Computed values

The (010) surface of Y2FeNiGe4 (space group Amm2) (6.1 Å film) was studied in r2SCAN meta-GGA, where its average distance from each atom to its closest neighbor equals 2.502 Å, its slab thickness between the outermost nuclei equals 4.870 Å and its shortest interatomic contact equals 2.281 Å.